[PBEsol ΔSCF on r2SCAN geometries] monoclinic ZrO2 (P21/c, no. 14), Nb–Mg defect pair (Nb_Zr–Mg_Zr), charge -1, atom: Nb with 7 O at 1.85 to 2.34 Å, part of the defect (remark: such values missed their lab check, which had only other elements): Nb 3d XPS chemical shift vs. Nb on the Zr site (q = +1) = -0.45 eV